{"compound": "tetragonal YZnSbO", "space_group": "P4/nmm, no. 129", "system": "at 300 K", "method": "r2SCAN meta-GGA", "lattice thermal conductivity along the a axis within a single 100 nm grain [W/(m·K)]": 2.7, "lattice thermal conductivity along the b axis within a single 100 nm grain [W/(m·K)]": 2.7, "intragranular κ_lat along the c axis (grain size 100 nm) [W/(m·K)]": 0.92}